According to hybrid DFT (HSE06), Cu on Si's site near the interface of pseudomorphic Si0.75Ge0.25 on Si(001) (2.0 Å into the Si from interface 1, at a site bonded to 4 Si) (remark: one site in one model; one charge is only metastable) has an E_t − E_v (+1/0), Si0.75Ge0.25 of -0.10 eV, an E_CBM(Si0.75Ge0.25) − ε(+1/0) of 1.01 eV, a Fermi energy relative to the Si VBM at which charge states +1 and 0 are equally stable of 0.17 eV, a trap depth below the Si conduction band, +1/0 transition of 0.96 eV, an E_t − E_v (-2/-3), Si0.75Ge0.25 of 1.08 eV and an E_CBM(Si0.75Ge0.25) − ε(-2/-3) of -0.17 eV.
At the hybrid DFT (HSE06) level, interstitial H in wurtzite BeO (space group P63mc) (net spin 0 μB at charge +1 and 1 μB at charge 0, in a metastable form at charge 0) (remark: one charge is never the lowest (negative U)) shows a mass-weighted atomic displacement between the relaxed +1 and 0 charge states of 2.01 amu^½ Å and a largest shift in atomic position between the relaxed +1 and 0 charge states of 0.40 Å.
According to HSE06 on r²SCAN geometries, a Ga atom (bonded to 5 O at 1.85 to 2.22 Å) in a-GaZnO (Ga:Zn = 5:1) (defect-free, quenched sample 5) (remark: such values missed their lab check; a learned potential made the glass) has a ⁷¹Ga quadrupole coupling C_Q (eQV_zz/h) of 23.0 MHz.
At the TASK level, V_O near the a-Al2O3/bixbyite-In2O3(001) interface (4.8 Å into the bixbyite In2O3 from interface 2, at a site bonded to 4 In) (remark: one site in one model; not converged with the cell's size; the same calculation in HSE06 missed its lab check) shows an effective Hubbard correlation energy U of the defect at charge +1 of 0.07 eV.
According to DFT-PBEsol, gallium atoms randomly occupying aluminum lattice sites in Al (space group #225) (5.8 per 100 lattice sites) has a smallest nearest-neighbour separation between gallium atoms of 2.90 Å, a shortest Ga–Al distance of 2.81 Å and a smallest nearest-neighbour separation between aluminum atoms of 2.82 Å.
At the RPBE level, Nb at the Ir/TiN coincidence phase boundary with (111) planes facing each other and Ti-terminated TiN (one solute atom per 1.02 nm², matched at 16:13 surface cells, rotated by 13.9°, TiN strained by 0.8% and 0.8%) (remark: the same calculation in r2SCAN missed its lab check; an idealized interface, with no sites tried inside the TiN; the conductor would break within itself first) shows a free-surface minus interface segregation energy per solute atom (Rice-Wang, negative = embrittling), with the solute on the TiN fracture surface of 3.36 eV.
At the DFT (r2SCAN) level, Mg-for-Ni substitution at the coincidence-site-lattice interface of NiAl(110) with O-terminated α-quartz SiO2(0001) (most stable site, one solute atom per 1.74 nm², matched at 15:8 surface cells, rotated by 30°, SiO2 strained by 2.9% and 0.8%) (remark: an idealized interface, with no sites tried inside the SiO2; the partner has distorted) shows a nearest O neighbour distance from the Mg solute of 1.94 Å, a nearest Ni neighbour distance from the Mg solute of 2.66 Å, a Bader charge on the Mg solute atom of 1.70 e and a site volume of the Mg solute from Voronoi tessellation of 15.4 Å³.
At the hybrid DFT (HSE06) level, the (V_O + Sc_Hf) complex in ordered Hf0.5Zr0.5O2 (space group #7) (polar orthorhombic phase, Hf and Zr in alternate (001) planes, charge 0, spin 1/2, on the O site with 2 Hf and 1 Zr at a mean 2.11 Å, about C1 symmetry, nucleus: O with 2 Zr at 2.05 to 2.16 Å and 1 Hf at 2.10 Å, 4.84 Å from the atom with the most spin) shows an integrated p spin density inside the atomic PAW sphere of 0.013 electrons.
According to rev-vdW-DF2, Ni(iPr-amd)2 adsorbed on Al-terminated NiAl(100) (iPr-amd: N,N'-diisopropylacetamidinate) (remark: an adsorbed state has a lower form, perhaps behind a barrier; some starts fell apart, so it may be short-lived) has a longest C-C bond length in the adsorbate of 1.54 Å, a longest Ni–N bond in the adsorbed species of 1.96 Å and a longest C–N bond in the adsorbed species of 1.47 Å.
According to PBEsol + Landauer transport, Ni substituting for Ti at the (113) twin boundary in C54 TiSi2 (2.79 solute atoms per nm², with a the shortest axis and c the longest) (remark: the same calculation in r2SCAN missed its lab check on pure metals' clean boundaries; the solute changed the boundary's structure; may not be converged) has a solute-induced increase in specific grain boundary resistance of 0.060 fΩ m², a RA of 1.72 fΩ m², a mean electron reflectivity of 50.8 % and a G/A (Landauer) of 0.2952 ×10¹⁵ S/m².
According to r²SCAN+rVV10, one Zr atom on suspended single-layer 1T-TiS2 with a closest-spaced pair of V_S, one per face (remark: this method missed its lab check; the empty opening is metastable) has a ΔE_TS for atom permeation, referenced to the gas-phase atom of -5.32 eV, an energy at the through-sheet saddle point with respect to bulk zirconium of 0.64 eV and an energy change from an adatom on the pristine sheet to the transition state for crossing the sheet of 1.06 eV.
At the DD-PBE0 on HSE06 geometries level, Ru_Si in 4H-SiC (space group #186) (4H polytype, charge -1, spin 1/2, on the hexagonal site of Si, about Cs symmetry, nucleus: Ru with 4 C at 2.00 to 2.07 Å, part of the defect and with the most spin) (remark: transition-metal guests' couplings missed their lab check; the orbital term is left out, and may be large) shows an isotropic hyperfine coupling constant a_iso for ruthenium-101 of 20.4 MHz and a ¹⁰¹Ru anisotropic hyperfine constant b (A∥ = a + 2b) of -28.2 MHz.
According to optB88-vdW//rev-vdW-DF2, WBr5 on Si-terminated tetragonal WSi2(112) with 5.6 preadsorbed Br atoms per nm² (1.24 nm² cell) (remark: the same calculation in rev-vdW-DF2 missed its lab check on clean surfaces; the surface itself rearranges; the layer rearranges into a higher form than its reference, and a lower one may exist; the layer has a lower arrangement that the search missed) has an energy of adsorption (negative = exothermic) of -0.62 eV.
At the rev-vdW-DF2 level, AlH3(N(CH3)3) adsorbed on Al/Co-terminated CoAl(110) precovered with 6.6 Cl per nm² (0.91 nm² cell) (remark: this method missed its lab check on clean surfaces; the layer rearranges into a higher form than its reference, and a lower one may exist) shows an energy of adsorption (negative = exothermic) of -2.75 eV.
According to harmonic transition-state theory on rev-vdW-DF2, the formation of N(CH3)2* and NH2* from (CH3)2NNH2* on molybdenum (110) precovered with CH2CHCH2 at an areal density of 2.7 × 10¹⁴ cm⁻² (1.12 nm² cell) (remark: this method missed its lab check on clean surfaces' barriers; the layer rearranges into a higher form than its reference, and a lower one may exist; may be too fast, as any rise to the separated fragments isn't counted) has a log10 of the forward rate constant in s⁻¹ at 200 °C of 9.3, a log10 of the forward rate constant in s⁻¹ at 300 °C of 9.9 and a log10 of the forward rate constant in s⁻¹ at 400 °C of 10.3.
At the harmonic transition-state theory on rev-vdW-DF2 level, cleavage of hydrogen from surface-bound CH2CCH, with CH2CC and H both staying adsorbed, on Ni2Al3(10-11) terminated by aluminum (remark: this method missed its lab check on barriers) shows a log10 of the forward rate constant in s⁻¹ at 200 °C of -1.8, a log10 of the forward rate constant in s⁻¹ at 300 °C of 0.9, a log10 of the forward rate constant in s⁻¹ at 400 °C of 2.8 and a common logarithm of the rate constant of the back reaction in s⁻¹ per site, at 300 °C and unit coverages of 4.1.
At the rev-vdW-DF2//r²SCAN+rVV10 level, the reaction C2H5* + H* → C2H6(g) (recombinative desorption) at two neighbouring top atoms (In-C2H5 and In-H) on H-precovered InN(0001), reaction site excepted (H on three top atoms in four, 1.30 nm² cell) (remark: r2SCAN+rVV10 missed its lab check on barriers; its electronic state is in doubt) shows an E_a,rev (from adsorbed products) of 1.62 eV.
At the DFT (r2SCAN) level, a Si dangling bond (backed by two Si and one O) near the interface of Al2O3 on Si(001) (0.6 Å into the Si from interface 2, the lower (001) face of Si against Al2O3, total charge 0, reaction: Si-H + H2O → Si-OH + H2) (remark: one path at one site in one model; not checked against measurements) shows a barrier for the forward reaction of 1.33 eV, an E_TS − E_FS of 1.45 eV and a reaction energy, ΔE of -0.11 eV.
According to LAK on r²SCAN geometries, an O atom (bonded to 2 In and 1 Zn; 3.86 Å from the defect) at an O vacancy (charge 0; the missing O was bonded to 3 In and 1 Zn; nearest metals In at 2.0 Å, In at 2.2 Å, In at 2.5 Å, Zn at 3.3 Å and In at 3.5 Å) in a-InZnO (In:Zn = 5:1) (remark: such values missed their lab check; a learned potential made the glass; it may ionize in a larger cell) has a NQCC C_Q for ¹⁷O of 3.50 MHz.
At the RPBE//rev-vdW-DF2 level, Rh(EtCp)(cod) adsorbed on Rh(211) precovered with 7.3 CO per nm² (1.78 nm² cell, cod: 1,5-cyclooctadiene) (remark: the same calculation in rev-vdW-DF2 missed its lab check on clean surfaces; an adsorbate's ring lies on the surface, and has nearly left its metal; an adsorbed state may be short-lived) shows a change in adsorbate binding energy from the clean surface (positive = weakened, negative = strengthened) of 2.13 eV.
According to LAK on r²SCAN geometries, an O atom (bonded to 2 Ga and 1 Zn; 3.76 Å from the defect) at interstitial H (charge -1; as a hydroxyl; nearest metals Ga at 2.4 Å, Zn at 2.6 Å, In at 3.0 Å, Ga at 3.1 Å and Ga at 3.5 Å) in amorphous In-Ga-Zn oxide (In:Ga:Zn = 1:2:1) (remark: such values missed their lab check; a learned potential made the glass; it may ionize in a larger cell; metals trap two of the electrons, and in HSE06 such forms are almost never as stable as charge +1) has a NQCC C_Q for ¹⁷O of 5.02 MHz.
According to r²SCAN+rVV10, the band of the rock of CH3 bonded to N (the 3rd highest in wavenumber of 4 such; one mode per cell) at the reacting site before the step O-H* + O-SiMe2(NMe2)* → (O)2SiMe2* + HNMe2 (earlier: SiMe2(NMe2)2 binds at O-H and loses NMe2 as HNMe2) on amorphous InGaZnO4 slab bearing 6.9 OH per square nanometer of surface (1.2 nm² cell) (remark: such values missed their lab check in r2SCAN+rVV10; one small patch, and a learned potential made the glass) has a harmonic vibrational wavenumber ν̃ of 1118 cm-1 and a harmonic frequency with H replaced by D of 855 cm-1.
According to ωB97M-V//ωB97X-D3(BJ), the gas-phase dissociation NbF5(OMe2)⁺ (in loosely held pieces) → NbF5⁺ + Me2O (remark: not checked against measurements) has a fragmentation energy at 0 K of 3.83 eV.
According to transition-state theory on RPBE//r²SCAN+rVV10, the reaction C2H5* → H* + C2H4(g) (β-hydride elimination; the group's β H atom goes to a surface P atom that is bonded to its site) at two bonded surface atoms (In-C2H5 and bare P) on otherwise clean InP(111)A (2×2) (1.80 nm² cell) (remark: not checked against measurements) has a log10(k/s⁻¹) at 400 °C of 3.4, a log10(k/s⁻¹) at 550 °C of 5.1 and a log10(k/s⁻¹) at 700 °C of 6.3.